three-coordinated Si defect (2 × Si, 1 × O neighbors) near the interface of Si(001) with HfSiO₄, 0.7 Å into the Si from interface 1, the upper (001) face of Si against HfSiO4, total charge 0, reaction: Si• + H2O → Si-OH + H by r2SCAN (remark: one path at one site in one model; the released atom ends up bonded, not free; more than one step, with one saddle converged; not checked against measurements) -> apparent activation energy relative to the separated neutral dangling bond and gas-phase H₂O 0.22 eV
low-cristobalite SiO₂ (101) facet terminated by single silanols at 4.9/nm², O atom (in C5H14OSbSeSi; bonded to C and Sb; accepting an H bond from O) of the adsorbed product of the step O-Sb(OEt)2* + Se(SiMe3)2 → O-Sb(OEt)(Se(SiMe3))* + SiMe3(OEt) (earlier: Sb(OEt)3 binds at O-H and loses OEt as EtOH), at a coverage of 0.61/nm² by r2SCAN on r2SCAN+rVV10 geometries (remark: the product may have lower forms; less sure, as electrons probably drifted into a level that the hole pulls down) -> final-state Bader charge of O, including the core-hole charge -0.71 e, core-hole-induced increase in the adsorbate's Bader electron count (overestimates CT) 0.14
CH₃CHCH* → CH₃CCH* + H* on Al/Ru-terminated RuAl(110) by harmonic transition-state theory on rev-vdW-DF2 (remark: this method missed its lab check on barriers; the saddle is mainly another motion than the bond's breaking) -> log10(kf/s⁻¹) at 200 °C 8.4, log10(kf/s⁻¹) at 300 °C 9.1, log10(kf/s⁻¹) at 400 °C 9.6, base-10 logarithm of the per-site reverse rate constant in s⁻¹ at 300 °C and unit coverages 1.6
tungstenite (WS₂) (P6₃/mmc), Ti interstitial (Tiᵢ) by HSE06 (remark: a lower state may be missing; a less sure level; may be too deep; less sure for a partly filled d or f shell; this method missed its lab check) -> (+1/0) thermodynamic transition level below the conduction band edge 0.11 eV